Computed values

r2SCAN meta-GGA predicts that Al6Zr5Sc (space group No. 71) has a CIELAB lightness L* of 75, a CIELAB a* (+ red, − green) of 1, a CIELAB b* (+ yellow, − blue) of 1 and a CIELAB chroma of 2.
r2SCAN meta-GGA predicts that PtIr5Ti2 (space group No. 55) has a CIELAB lightness L* of 83, a CIELAB a* (+ red, − green) of 0.00, a CIELAB b* (+ yellow, − blue) of -3 and a CIELAB chroma of 3.